Simulation summary

trigonal Al2 In1 P3 in P3m1, No. 156
functional: HSE
calculated band gap: 2.01 eV

orthorhombic Cd1 Ga1 In1 O4 in Imma, No. 74, (100) in-plane biaxial strain of -2.25%, no out-of-plane cell relaxation
functional: HSE06@PBE
calculated band gap: 2.63 eV

monoclinic Ga5 In1 P6 in Cm, No. 8
functional: GGA-PBEsol
calculated band gap: 1.21 eV

trigonal In1 N3 Y2 in P-3m1, No. 164
functional: GLLB-SC
calculated band gap: 2.16 eV

trigonal Bi3 Ge1 Sc1 Se7 in P3m1, No. 156, under +3.6% shear between [0001] and [11-20]
functional: SCAN
calculated band gap: 0.81 eV

rhombohedral As2 Pb1 Se2 Te2 in R-3m, No. 166
functional: HSE
calculated band gap: 0.55 eV

ZrMoNiSi2 in I-4m2
functional: r²SCAN
calculated band gap: 0.00 eV

tetragonal Al1 As3 In2 in I-4m2, No. 119
functional: HSE
calculated band gap: 0.83 eV

triclinic Ge5 Pb1 Si10 in P1, No. 1
functional: HSE06@PBE
remark: doubtful: the step to a band edge, which was taken from another method's bands, may not hold here
calculated band gap: 0.81 eV

tetragonal Ag6 In1 Sn1 in P4/mmm, No. 123, -2% [001] uniaxial strain
functional: LDA
calculated band gap: 0.00 eV

LaZnPO in P4/nmm, +1% biaxial strain in the (100) plane
functional: PW91
calculated band gap: 0.68 eV
measured: unstrained LaZnPO (P4/nmm): band gap 1.5 eV (approximate)

Cd3S2Se in P-3m1
functional: HSE
calculated band gap: 0.69 eV